Simulation summary

MACE-MPA-0 (machine-learned potential) gives La2Rh4PtBi3 (P-4m2) an isotropic shear modulus μ (Hill approximation) of 20.38 GPa, an isotropic Young's modulus in the Voigt–Reuss–Hill (VRH) scheme of 56.95 GPa, an elastic constant C$_{11}$ of 110.0 GPa, an elastic constant C$_{12}$ of 84.93 GPa, an elastic constant C$_{13}$ of 80.05 GPa and an elastic constant C$_{33}$ of 120.2 GPa. PET-OMat-S (machine-learned potential) predicts that Pt$_6$Cu$_2$Zn (Fmmm) has an isotropic shear modulus μ (Hill approximation) of 67.30 GPa, an isotropic Young's modulus in the Voigt–Reuss–Hill (VRH) scheme of 181.6 GPa, a Poisson's ratio ν$_H$ in the Hill approximation of 0.349, a longitudinal sound speed in the polycrystalline material of 4.103 km/s, a transverse acoustic velocity v$_T$ in polycrystalline form of 1.975 km/s and a θ$_D$^el of 270.6 K. EAM (force field) predicts that TaCo2Al5 (I4/mmm) (remark: doubtful: it relaxed to a cell whose proportions differ from the given one's by over 8%) has an isotropic shear modulus μ (Hill approximation) of 29.59 GPa, an isotropic Young's modulus in the Voigt–Reuss–Hill (VRH) scheme of 82.16 GPa, an elastic constant C$_{11}$ of 150.7 GPa, an elastic constant C$_{12}$ of 129.0 GPa, an elastic constant C$_{13}$ of 115.9 GPa and an elastic constant C$_{33}$ of 118.2 GPa. PET-MAD-S 1.6 (machine-learned potential) gives Pt$_{10}$PbSi (Pmmm) an isotropic shear modulus μ (Hill approximation) of 38.58 GPa, an isotropic Young's modulus in the Voigt–Reuss–Hill (VRH) scheme of 108.7 GPa, a Poisson's ratio ν$_H$ in the Hill approximation of 0.408, a longitudinal sound speed in the polycrystalline material of 3.603 km/s, a transverse acoustic velocity v$_T$ in polycrystalline form of 1.418 km/s and a θ$_D$^el of 190.8 K. PET-OMat-S (machine-learned potential) gives MnNi$_3$S$_4$ (P$\bar{4}$3m) an isotropic shear modulus μ (Hill approximation) of 21.89 GPa, an isotropic Young's modulus in the Voigt–Reuss–Hill (VRH) scheme of 57.32 GPa, an elastic constant C$_{11}$ of 95.47 GPa, an elastic constant C$_{12}$ of 27.38 GPa, an elastic constant C$_{44}$ of 16.17 GPa and a Poisson's ratio ν$_H$ in the Hill approximation of 0.309. MACE-MPA-0 (machine-learned potential) gives Ca$_3$Fe$_2$O$_6$ (R$\bar{3}$c) an isotropic shear modulus μ (Hill approximation) of 62.03 GPa, an isotropic Young's modulus in the Voigt–Reuss–Hill (VRH) scheme of 158.2 GPa, an elastic constant C$_{11}$ of 207.3 GPa, an elastic constant C$_{12}$ of 85.37 GPa, an elastic constant C$_{13}$ of 45.72 GPa and an elastic constant C$_{33}$ of 288.5 GPa. MACE-MPA-0 (machine-learned potential) predicts that PdAg (P2$_1$/m) has an isotropic shear modulus μ (Hill approximation) of 38.17 GPa, an isotropic Young's modulus in the Voigt–Reuss–Hill (VRH) scheme of 102.3 GPa, a Poisson's ratio ν$_H$ in the Hill approximation of 0.340, a longitudinal sound speed in the polycrystalline material of 3.849 km/s, a transverse acoustic velocity v$_T$ in polycrystalline form of 1.896 km/s and a θ$_D$^el of 247.7 K. MACE-MPA-0 (machine-learned potential) predicts that TiCoCu$_4$ (F$\bar{4}$3m) has an isotropic shear modulus μ (Hill approximation) of 50.54 GPa, an isotropic Young's modulus in the Voigt–Reuss–Hill (VRH) scheme of 136.2 GPa, an elastic constant C$_{11}$ of 234.3 GPa, an elastic constant C$_{12}$ of 106.0 GPa, an elastic constant C$_{44}$ of 43.07 GPa and a Poisson's ratio ν$_H$ in the Hill approximation of 0.347. PET-OMat-S (machine-learned potential) gives YPdSi (P6$_3$/mmc) an isotropic shear modulus μ (Hill approximation) of 31.58 GPa, an isotropic Young's modulus in the Voigt–Reuss–Hill (VRH) scheme of 84.78 GPa, an elastic constant C$_{11}$ of 175.8 GPa, an elastic constant C$_{12}$ of 104.5 GPa, an elastic constant C$_{13}$ of 77.89 GPa and an elastic constant C$_{33}$ of 74.36 GPa. MACE-MPA-0 (machine-learned potential) gives Ca$_2$MnS$_3$ (P$\bar{3}$m1) (same cell size and shape as Ca$_2$MgS$_3$) an isotropic shear modulus μ (Hill approximation) of 35.61 GPa, an isotropic Young's modulus in the Voigt–Reuss–Hill (VRH) scheme of 90.21 GPa, an elastic constant C$_{11}$ of 110.1 GPa, an elastic constant C$_{12}$ of 43.27 GPa, an elastic constant C$_{13}$ of 40.08 GPa and an elastic constant C$_{33}$ of 113.1 GPa. PET-OMat-S (machine-learned potential) predicts that Mn$_8$Sn (I4/mmm) has an isotropic shear modulus μ (Hill approximation) of 78.12 GPa, an isotropic Young's modulus in the Voigt–Reuss–Hill (VRH) scheme of 207.1 GPa, an elastic constant C$_{11}$ of 309.1 GPa, an elastic constant C$_{12}$ of 116.6 GPa, an elastic constant C$_{13}$ of 169.1 GPa and an elastic constant C$_{33}$ of 252.6 GPa. EAM (force field) gives FeCo$_3$Au$_3$ (Cm) an isotropic shear modulus μ (Hill approximation) of 42.28 GPa, an isotropic Young's modulus in the Voigt–Reuss–Hill (VRH) scheme of 117.0 GPa, a Poisson's ratio ν$_H$ in the Hill approximation of 0.384, a longitudinal sound speed in the polycrystalline material of 3.955 km/s, a transverse acoustic velocity v$_T$ in polycrystalline form of 1.718 km/s and a θ$_D$^el of 241.8 K. PET-OMat-S (machine-learned potential) gives Co$_2$Sn$_3$ (P6$_3$/mmc) an isotropic shear modulus μ (Hill approximation) of 38.32 GPa, an isotropic Young's modulus in the Voigt–Reuss–Hill (VRH) scheme of 101.5 GPa, an elastic constant C$_{11}$ of 132.2 GPa, an elastic constant C$_{12}$ of 74.00 GPa, an elastic constant C$_{13}$ of 80.62 GPa and an elastic constant C$_{33}$ of 130.2 GPa. r²SCAN+D3(BJ) predicts that InSbSe$_2$Te (P3m1) has an isotropic shear modulus μ (Hill approximation) of 16.51 GPa, an isotropic Young's modulus in the Voigt–Reuss–Hill (VRH) scheme of 42.79 GPa, an elastic constant C$_{11}$ of 79.78 GPa, an elastic constant C$_{12}$ of 31.38 GPa and an elastic constant C$_{13}$ of 17.21 GPa. PET-MAD-S 1.6 (machine-learned potential) predicts that Mg$_3$Y$_3$RhAgCu (P$\bar{6}$) has an isotropic shear modulus μ (Hill approximation) of 23.06 GPa, an isotropic Young's modulus in the Voigt–Reuss–Hill (VRH) scheme of 61.02 GPa, an elastic constant C$_{11}$ of 80.62 GPa, an elastic constant C$_{12}$ of 36.91 GPa, an elastic constant C$_{13}$ of 52.15 GPa and an elastic constant C$_{33}$ of 75.62 GPa. PET-OMat-S (machine-learned potential) predicts that MoSbF$_6$ (P$\bar{3}$) (remark: not the ground state) has an isotropic shear modulus μ (Hill approximation) of 14.89 GPa, an isotropic Young's modulus in the Voigt–Reuss–Hill (VRH) scheme of 32.08 GPa, a maximum zone-centre vibrational frequency of the computational cell of 583.3 1/cm, an energy per atom referenced to the R$\bar{3}$ atomic arrangement of -1.923 meV per atom, a Poisson's ratio ν$_H$ in the Hill approximation of 0.077 and a longitudinal sound speed in the polycrystalline material of 2.934 km/s. PET-MAD-S 1.6 (machine-learned potential) gives Zn$_2$Hg$_2$SSe$_3$ (P3m1) (same cell size and shape as Cd$_2$Hg$_2$SSe$_3$) an isotropic shear modulus μ (Hill approximation) of 20.18 GPa, an isotropic Young's modulus in the Voigt–Reuss–Hill (VRH) scheme of 49.79 GPa, an elastic constant C$_{11}$ of 56.09 GPa, an elastic constant C$_{12}$ of 19.14 GPa, an elastic constant C$_{13}$ of 13.71 GPa and an elastic constant C$_{33}$ of 76.16 GPa. PET-OMat-S (machine-learned potential) predicts that Fe$_9$Al$_2$Si (P$\bar{3}$m1) has an isotropic shear modulus μ (Hill approximation) of 50.76 GPa, an isotropic Young's modulus in the Voigt–Reuss–Hill (VRH) scheme of 135.8 GPa, an elastic constant C$_{11}$ of 260.4 GPa, an elastic constant C$_{12}$ of 96.69 GPa, an elastic constant C$_{13}$ of 62.67 GPa and an elastic constant C$_{33}$ of 293.7 GPa. PET-OMAD-S (machine-learned potential) gives AlSH (P$\bar{6}$m2) an isotropic shear modulus μ (Hill approximation) of 12.50 GPa, an isotropic Young's modulus in the Voigt–Reuss–Hill (VRH) scheme of 35.94 GPa, an elastic constant C$_{11}$ of 148.0 GPa, an elastic constant C$_{12}$ of 144.9 GPa, an elastic constant C$_{13}$ of 24.34 GPa and an elastic constant C$_{33}$ of 191.6 GPa. MACE-MPA-0 (machine-learned potential) predicts that Cr$_2$NiB$_2$ (Immm) has an isotropic shear modulus μ (Hill approximation) of 169.2 GPa, an isotropic Young's modulus in the Voigt–Reuss–Hill (VRH) scheme of 421.4 GPa, a Poisson's ratio ν$_H$ in the Hill approximation of 0.245, a longitudinal sound speed in the polycrystalline material of 8.454 km/s, a transverse acoustic velocity v$_T$ in polycrystalline form of 4.913 km/s and a θ$_D$^el of 788.2 K. MACE-MPA-0 (machine-learned potential) gives TiNbMn$_4$ (F$\bar{4}$3m) an isotropic shear modulus μ (Hill approximation) of 55.91 GPa, an isotropic Young's modulus in the Voigt–Reuss–Hill (VRH) scheme of 151.1 GPa, an elastic constant C$_{11}$ of 237.9 GPa, an elastic constant C$_{12}$ of 134.0 GPa, an elastic constant C$_{44}$ of 58.73 GPa and a Poisson's ratio ν$_H$ in the Hill approximation of 0.351. In the lab, SrO (Fm-3m) shows a shear modulus of 58.1 GPa (298 K), a Young's modulus of 143 GPa (cubic, polycrystal, 293 K), a C11 of 160.1 GPa (rock salt, single crystal), a C12 of 46 GPa (rocksalt) and a C44 of 56 GPa. rev-vdW-DF2 predicts that rocksalt strontia (Fm$\bar{3}$m) has an isotropic shear modulus μ (Hill approximation) of 59.63 GPa, an isotropic Young's modulus in the Voigt–Reuss–Hill (VRH) scheme of 146.1 GPa, an elastic constant C$_{11}$ of 176.1 GPa, an elastic constant C$_{12}$ of 44.62 GPa and an elastic constant C$_{44}$ of 55.86 GPa. When Cu0.5Ni0.5 (alloy, Fm-3m) is measured, the Young's modulus is 200 GPa (film, homogeneous annealed foil, (111) texture, in-plane, microtensile test). EAM (force field) gives CuNi (Pmma) (on the lattice of CuPt) an isotropic shear modulus μ (Hill approximation) of 19.35 GPa, an isotropic Young's modulus in the Voigt–Reuss–Hill (VRH) scheme of 54.10 GPa, a Poisson's ratio ν$_H$ in the Hill approximation of 0.398, a longitudinal sound speed in the polycrystalline material of 3.785 km/s, a transverse acoustic velocity v$_T$ in polycrystalline form of 1.557 km/s and a θ$_D$^el of 224.8 K. PET-MAD-S 1.6 (machine-learned potential) gives InAl4BAs6 (Cm) an isotropic shear modulus μ (Hill approximation) of 42.01 GPa, an isotropic Young's modulus in the Voigt–Reuss–Hill (VRH) scheme of 105.1 GPa, a Poisson's ratio ν$_H$ in the Hill approximation of 0.251, a Vickers hardness (empirical model) of 6.344 GPa, a longitudinal sound speed in the polycrystalline material of 5.440 km/s and a transverse acoustic velocity v$_T$ in polycrystalline form of 3.138 km/s. LDA gives KNbSe2 (P63/mmc) an isotropic shear modulus μ (Hill approximation) of 44.53 GPa, an isotropic Young's modulus in the Voigt–Reuss–Hill (VRH) scheme of 110.2 GPa, an elastic constant C$_{11}$ of 126.5 GPa, an elastic constant C$_{12}$ of 43.49 GPa and an elastic constant C$_{13}$ of 36.74 GPa. LDA predicts that RbMg3CdP3 (Pmm2) has an isotropic shear modulus μ (Hill approximation) of 20.81 GPa, an isotropic Young's modulus in the Voigt–Reuss–Hill (VRH) scheme of 52.86 GPa, a Poisson's ratio ν$_H$ in the Hill approximation of 0.270, a longitudinal sound speed in the polycrystalline material of 4.477 km/s and a transverse acoustic velocity v$_T$ in polycrystalline form of 2.511 km/s. SevenNet-0 (machine-learned potential) predicts that Sr2Nb2O7 (C2/m) has an isotropic shear modulus μ (Hill approximation) of 21.60 GPa, an isotropic Young's modulus in the Voigt–Reuss–Hill (VRH) scheme of 58.95 GPa, a Poisson's ratio ν$_H$ in the Hill approximation of 0.364, a longitudinal sound speed in the polycrystalline material of 5.120 km/s, a transverse acoustic velocity v$_T$ in polycrystalline form of 2.365 km/s and a θ$_D$^el of 300.0 K. Stillinger-Weber (force field) predicts that HgZnSeTe (Pmm2) has an isotropic shear modulus μ (Hill approximation) of 20.52 GPa, an isotropic Young's modulus in the Voigt–Reuss–Hill (VRH) scheme of 54.86 GPa, a Poisson's ratio ν$_H$ in the Hill approximation of 0.337, a longitudinal sound speed in the polycrystalline material of 3.451 km/s, a transverse acoustic velocity v$_T$ in polycrystalline form of 1.712 km/s and a θ$_D$^el of 188.3 K. PET-OMat-S (machine-learned potential) predicts that In2ScN3 (P3m1) has an isotropic shear modulus μ (Hill approximation) of 52.40 GPa, an isotropic Young's modulus in the Voigt–Reuss–Hill (VRH) scheme of 138.1 GPa, an elastic constant C$_{11}$ of 208.9 GPa, an elastic constant C$_{12}$ of 97.88 GPa, an elastic constant C$_{13}$ of 87.41 GPa and an elastic constant C$_{33}$ of 176.6 GPa. PET-OMat-S (machine-learned potential) predicts that Nb$_2$Mn (P$\bar{3}$m1) has an isotropic shear modulus μ (Hill approximation) of 58.42 GPa, an isotropic Young's modulus in the Voigt–Reuss–Hill (VRH) scheme of 158.8 GPa, an elastic constant C$_{11}$ of 259.1 GPa, an elastic constant C$_{12}$ of 147.9 GPa, an elastic constant C$_{13}$ of 157.6 GPa and an elastic constant C$_{33}$ of 247.2 GPa. PET-OMAD-S (machine-learned potential) predicts that AgZnGaS$_3$ (Cm) has an isotropic shear modulus μ (Hill approximation) of 25.18 GPa, an isotropic Young's modulus in the Voigt–Reuss–Hill (VRH) scheme of 67.50 GPa, a Poisson's ratio ν$_H$ in the Hill approximation of 0.340, a longitudinal sound speed in the polycrystalline material of 4.752 km/s, a transverse acoustic velocity v$_T$ in polycrystalline form of 2.339 km/s and a θ$_D$^el of 286.2 K. PET-OMat-S (machine-learned potential) gives Rb3ReH6 (Fm-3m) an isotropic shear modulus μ (Hill approximation) of 10.98 GPa, an isotropic Young's modulus in the Voigt–Reuss–Hill (VRH) scheme of 28.49 GPa, an elastic constant C$_{11}$ of 44.75 GPa, an elastic constant C$_{12}$ of 12.72 GPa, an elastic constant C$_{44}$ of 8.49 GPa and a Poisson's ratio ν$_H$ in the Hill approximation of 0.297.